- reaction Si2H6* → 2 SiH3* on Ni/Si-terminated NiSi(111) precovered with 1.9 Me-amd per nm², 1.54 nm² cell, Me-amd: N,N'-dimethylacetamidinate: harmonic transition-state theory on r2SCAN+rVV10//rev-vdW-DF2 (remark: the same calculation in rev-vdW-DF2 missed its lab check on clean surfaces' barriers; the search may have missed a lower arrangement of the layer; the barrier may be far too high, as the top wasn't joined to the reactant; getting through the layer probably has a higher barrier; no saddle, as the path falls straight to the products) log10 of the reaction probability per collision from the gas (300 °C, if the layer doesn't block it) -3.0
- HCOOH* → HCO* + OH* on the Ir(111) surface with 1.9 (Cp) nm⁻² preadsorbed, lateral cell area: 1.61 nm²: harmonic transition-state theory on r2SCAN+rVV10//rev-vdW-DF2 (remark: the same calculation in rev-vdW-DF2 missed its lab check on clean surfaces' barriers; the layer has a lower arrangement that the search missed; any barrier to entering the layer is left out) log10 of the reaction probability per collision from the gas (300 °C, if the layer doesn't block it) -0.2